Computed values

## rutile SnO2 (P4_2/mnm, No. 136), nitrogen replacing oxygen
DD-RSH-CAM results
remark: this charge state isn't settled
closest nitrogen–tin distance, charge state +1: 2.12 Å
N dopant offset from the lattice site at q = +1: 0.14 Å
closest nitrogen–tin distance, charge state 0: 2.12 Å
N dopant offset from the lattice site at q = 0: 0.02 Å
closest nitrogen–tin distance, charge state -1: 2.01 Å
N dopant offset from the lattice site at q = -1: 0.01 Å